Task: estimate the PBEsol result for a single Co adatom on Mo(110) with Bi in a quarter of its top layer (remark: the same calculation in r2SCAN+rVV10 missed its lab check on metal adatoms; the adatom is metastable, as it's lower once it enters or rearranges the surface; functionals disagree on its spin; the added element's arrangement is assumed).
Answer: adsorption energy relative to the free atom (negative = bound) -4.450 eV

Q: What does PBEsol give for one Co atom coadsorbed with 0.25 monolayer of Cl on Cu(100) (remark: the same calculation in r2SCAN+rVV10 missed its lab check on metal adatoms; the added element's arrangement is assumed)?
A: The adsorption energy relative to the free atom (negative = bound) is -4.134 eV.

Task: estimate the PBEsol result for an iridium adatom on silver (100) (remark: the same calculation in r2SCAN+rVV10 missed its lab check on metal adatoms; functionals disagree on its spin).
Answer: adsorption energy relative to the free atom (negative = bound) -4.683 eV